Simulation summary

When a strontium-on-aluminum substitution in AlN (charge 0, spin 1/2, about Cs symmetry, nucleus: Al with 4 N at 1.87 to 1.90 Å, 4.48 Å from the atom with the most spin, mean of 2 alike) is calculated with PBEsol on HSE06 geometries, the aluminum-27 nuclear quadrupole coupling eQV_zz/h is -2.52 MHz and the spin density integrated over the atom's Voronoi cell is 0.005 electrons.
We ran PBEsol on HSE06 geometries on a defect pair of a zinc-on-aluminum substitution and a carbon-on-aluminum substitution in alpha-Al2O3 (charge +3, spin 3/2, about C3 symmetry, nucleus: Al with 6 O at 1.81 to 1.98 Å, 1.94 Å from the atom with the most spin, mean of 3 alike) (remark: a state with opposed spins is lower; the ground state is unsure) and found that its aluminum-27 nuclear quadrupole coupling eQV_zz/h is 7.47 MHz and its spin density integrated over the atom's Voronoi cell is -0.004 electrons.